Calculated properties

formula; system; method; nearest-neighbor distance from the molecule's N to surface Ru [angstrom]; Q_Bader(adsorbate) [e]
Ru(0001), with a quarter layer of O in hcp hollows (2×2); aniline adsorbed, 1.01 nm² cell; r2SCAN+rVV10; 2.24; 0.17